DFT results

At the RPBE + harmonic transition-state theory on rescaled r²SCAN geometries and vibrations level, Hᵢ migration in dititanium nitride (P4₂/mnm) (over-barrier hopping only, along [001], where transport is fastest, 1 bar H₂ atmosphere, treated as an ideal dilute solution without compound formation) (remark: not checked against measurements; rough, as the barrier is comparable to kT) shows a log10 of the permeability in atoms/(m s) (800 °C) of 20.0.
At the r²SCAN + harmonic transition-state theory level, Nᵢ migration in platinum (Fm3̄m) (p(NH₃) = p(H₂) = 1 bar, assuming a dilute solution and no compound formation) (remark: this method missed its lab check on diffusivities; run without spin, though r2SCAN would give the crystal moments) shows a log10 of the permeability in atoms/(m s) (100 °C) of -36.0, a log10 of the permeability in atoms/(m s) (400 °C) of -9.3 and a log10 of the permeability in atoms/(m s) (800 °C) of 3.3.
At the RPBE + harmonic transition-state theory on rescaled r²SCAN geometries and vibrations level, Nᵢ migration in columbium (Im3̄m) (p(NH₃) = p(H₂) = 1 bar, assuming a dilute solution and no compound formation) (remark: the same calculation in r2SCAN missed its lab check on diffusivities; beyond the dilute limit, so only a formal value) shows a log10 of the permeability in atoms/(m s) (100 °C) of 27.4, a log10 of the permeability in atoms/(m s) (400 °C) of 25.8 and a log10 of the permeability in atoms/(m s) (800 °C) of 25.3.
According to PBEsol + harmonic transition-state theory on rescaled r²SCAN geometries and vibrations, N migration by the interstitial mechanism in Cu (Fm-3m) (under 1 bar each of NH3 and H2, as if the solution stayed dilute and no compound formed) (remark: the same calculation in r2SCAN missed its lab check on diffusivities) has a log10 of the permeability in atoms/(m s) (100 °C) of -28.4, a log10 of the permeability in atoms/(m s) (400 °C) of -4.7 and a log10 of the permeability in atoms/(m s) (800 °C) of 6.4.
At the r²SCAN + harmonic transition-state theory level, Oᵢ migration in gold (Fm3̄m) (at 1 bar O₂, assuming a dilute solution and no compound formation) (remark: this method missed its lab check on diffusivities) shows a log10 of the permeability in atoms/(m s) (100 °C) of -5.4, a log10 of the permeability in atoms/(m s) (400 °C) of 5.2 and a log10 of the permeability in atoms/(m s) (800 °C) of 10.1.
According to r²SCAN+rVV10 + harmonic transition-state theory on rescaled r²SCAN geometries and vibrations, Fᵢ migration in tantalum(III) nitride (P6̄2m) (via kick-out of N by F, along the fastest direction [001], p(HF) = p(H₂) = 1 bar, assuming a dilute solution and no compound formation) (remark: not checked against measurements; a lower path may have been missed) has a log10 of the permeability in atoms/(m s) (100 °C) of -64.8, a log10 of the permeability in atoms/(m s) (400 °C) of -28.0 and a log10 of the permeability in atoms/(m s) (800 °C) of -10.9.
According to PBEsol + harmonic transition-state theory on rescaled r²SCAN geometries and vibrations, N migration by the interstitial mechanism in Ti (P63/mmc) (in the fastest direction, along [001], under 1 bar of N2, as if the solution stayed dilute and no compound formed) (remark: the same calculation in r2SCAN missed its lab check on diffusivities; beyond the dilute limit, so only a formal value) has a log10 of the permeability in atoms/(m s) (100 °C) of 42.6, a log10 of the permeability in atoms/(m s) (400 °C) of 31.8 and a log10 of the permeability in atoms/(m s) (800 °C) of 26.9.
At the RPBE + harmonic transition-state theory on rescaled r²SCAN geometries and vibrations level, Cᵢ migration in rhodium aluminide (Pm3̄m) (p(CH₄) = p(H₂) = 1 bar, assuming a dilute solution and no compound formation) (remark: not checked against measurements) shows a log10 of the permeability in atoms/(m s) (100 °C) of -46.1, a log10 of the permeability in atoms/(m s) (400 °C) of -13.2 and a log10 of the permeability in atoms/(m s) (800 °C) of 2.4.
At the RPBE + harmonic transition-state theory on rescaled r²SCAN geometries and vibrations level, Sᵢ migration in titanium(III) nitride (Fm3̄m) (at rest S takes a site of N and pushes that atom out, under 1 bar of S2, as if the solution stayed dilute and no compound formed) (remark: not checked against measurements; the small cell strains the interstitial, raising its energy; the small cell strains the saddle, raising its energy) shows a log10 of the permeability in atoms/(m s) (100 °C) of -106.9, a log10 of the permeability in atoms/(m s) (400 °C) of -51.4 and a log10 of the permeability in atoms/(m s) (800 °C) of -25.5.
According to r²SCAN + harmonic transition-state theory, Hᵢ migration in iridium(IV) oxide (P4₂/mnm) (over-barrier hopping only, along [001], where transport is fastest, 1 bar H₂ atmosphere, treated as an ideal dilute solution without compound formation) (remark: not checked against measurements) has a log10 of the permeability in atoms/(m s) (100 °C) of 6.3, a log10 of the permeability in atoms/(m s) (400 °C) of 12.2 and a log10 of the permeability in atoms/(m s) (800 °C) of 14.9.
According to PBEsol + harmonic transition-state theory on rescaled r²SCAN geometries and vibrations, F migration by the interstitial mechanism in Ru (P63/mmc) (in the fastest direction, along [001], under 1 bar of F2, as if the solution stayed dilute and no compound formed) (remark: not checked against measurements; reaching this path from the most stable site may cost more) has a log10 of the permeability in atoms/(m s) (100 °C) of -37.9, a log10 of the permeability in atoms/(m s) (400 °C) of -13.1 and a log10 of the permeability in atoms/(m s) (800 °C) of -1.6.
According to RPBE + harmonic transition-state theory on rescaled r²SCAN geometries and vibrations, F migration by the interstitial mechanism in Ru2Al3 (I4/mmm) (in the fastest direction, within the (001) plane, under 1 bar each of HF and H2, as if the solution stayed dilute and no compound formed) (remark: not checked against measurements; the barrier differs much at the rougher settings that chose the path) has a log10 of the permeability in atoms/(m s) (100 °C) of -26.9, a log10 of the permeability in atoms/(m s) (400 °C) of -7.1 and a log10 of the permeability in atoms/(m s) (800 °C) of 2.2.